Simulation summary

We ran PBEsol on Pt9AuAs2Se6 (P1) and found that its bulk modulus is 152 GPa.
When Sr10Au5Bi2Sb3 (I4/mmm) (temperature: 600, bands: hse06, carriers: electrons, doping: 19) is calculated with phonons at Γ and the response to a field (r2SCAN+rVV10), the zero-frequency dielectric constant ε(0) given to AMSET is 30.5 and the effective polar phonon energy is 16 meV.
We ran r2SCAN+rVV10 on (O2)NbF6 (Immm) and found that its crystallographic density D<sub>x</sub> is 2.91 g/cm3, its formation energy with respect to competing phases is 51 meV/atom and its cohesive energy (E<sub>coh</sub>) is 4.20 eV atom⁻¹.
When YZrONS (P3m1) is calculated with r2SCAN, the heat of formation is -2.68 eV atom⁻¹.
When CuAu-ordered GaAlN<sub>2</sub> (temperature: 300) is calculated with r2SCAN, the maximum directional lattice thermal conductivity at room temperature from the Boltzmann transport equation with r2SCAN is 158.56 W m⁻¹ K⁻¹, the direction-averaged phonon thermal conductivity of the isotopically pure crystal at room temperature from the Boltzmann transport equation with r2SCAN is 154.87 W m⁻¹ K⁻¹, the Γ<sub>4ph</sub>/Γ<sub>total</sub> of heat-carrying phonons at room temperature (r2SCAN, BTE) is 2.0 %, the r2SCAN BTE mean free path Λ<sub>50</sub> at 50% thermal conductivity accumulation at room temperature is 326.4 nm, the lattice thermal conductivity along the a axis at room temperature from the Boltzmann transport equation with r2SCAN is 158.56 W m⁻¹ K⁻¹ and the lattice contribution to the thermal conductivity along b at room temperature (Boltzmann transport, r2SCAN meta-GGA) is 158.56 W m⁻¹ K⁻¹.
When the (0001) surface of ScSb3Te6 (R-3m) is calculated with r2SCAN+D4, the valence band maximum below the vacuum level is 5.33 eV.
We ran HSE06 on BaY<sub>4</sub>Si<sub>5</sub>O<sub>17</sub> (P2<sub>1</sub>/m) and found that its heat of formation is -3.34 eV atom⁻¹.
When MgZnSn<sub>3</sub>O<sub>8</sub> (P6<sub>3</sub>mc) (temperature: 300) is calculated with HSE06, the HSE06 lattice thermal conductivity κ<sub>lat</sub> in the c direction at room temperature from the phonon Boltzmann equation is 6.84 W m⁻¹ K⁻¹ and the HSE06 isotope effect P = κ<sub>pure</sub>/κ<sub>nat</sub> − 1 on the lattice thermal conductivity at room temperature is 2.7 %.
We ran r2SCAN on ScMgB<sub>4</sub> (Immm) and found that its bulk modulus is 175 GPa.
We ran the Bethe-Salpeter equation (on r2SCAN's bands) on SnSiF<sub>6</sub> (R-3m) and found that its S<sub>1</sub> exciton binding energy (BSE) is 1.176 eV, its energy of the first bright exciton relative to the lowest singlet exciton is 0.000 meV, its offset above S<sub>1</sub> of the lowest singlet exciton that is not optically dark is 0.000 meV, its first bright exciton's total oscillator strength is 14.78 per nm³, its oscillator strength of the first bright exciton along its strongest polarization direction is 22.2 per nm³ and its ΔE<sub>ST</sub> is 1587.5 meV.
When Na2MgGeTe4 (I-4) is calculated with Meep, on r2SCAN with the gap of HSE06, the extinction ratio of the wire-grid polariser at a wavelength of 248 nm is 49.0 dB and the pass-axis transmittance of the wire grid at 248 nm is 41 %.
When LiVRuSi (F-43m) is calculated with r2SCAN, the shear modulus is 102 GPa and the modulus of elasticity in tension is 260 GPa.
When InSbSeS<sub>2</sub> (R3m) is calculated with r2SCAN+rVV10, the heat of formation is -0.48 eV atom⁻¹.
We ran Meep, on r2SCAN on TiWRe<sub>2</sub> (R-3m) (gap: HSE06, wavelength: 413, period: 100, width: 30, height: 150) and found that its extinction ratio of the wire-grid polariser at a wavelength of 413 nm is 45.4 dB and its pass-axis transmittance of the wire grid at 413 nm is 67 %.
We ran r2SCAN+rVV10 on CsGa<sub>5</sub>Sb<sub>6</sub> (Pnn2) and found that its volume is 31.5 A^3/atom.
We ran rev-vdW-DF2 on PaTe5 (Cmcm) and found that its heat of formation is -0.42 eV atom⁻¹.